Simulation summary

According to r2SCAN+U, Ba2 Lu1 O6 W1 (space group I4/mmm, No. 139) has a largest atomic moment of 0.42 μB, a magnetisation of 0.00 T and a lead of parallel spins over the best other order of -27 meV per magnetic atom.
According to r2SCAN+U, Ba2 Br1 Fe1 O3 (space group P4/nmm, No. 129) has a largest atomic moment of 3.75 μB, a magnetisation of 0.00 T and a lead of parallel spins over the best other order of -145 meV per magnetic atom.
At the r2SCAN+U level, Ir1 Ni1 O4 (space group Cmmm, No. 65) shows a largest atomic moment of 1.60 μB, a magnetisation of 0.00 T, a size of the spin polarisation at Fermi level of 0.0 % and a lead of parallel spins over the best other order of -11 meV per magnetic atom.
At the r2SCAN+D3 level, H2 Mg1 O4 V1 (space group P2$_1$/c, No. 14) shows a largest atomic moment of 0.83 μB, a magnetisation of 0.18 T and a lead of parallel spins over the best other order of 0.0 meV per magnetic atom.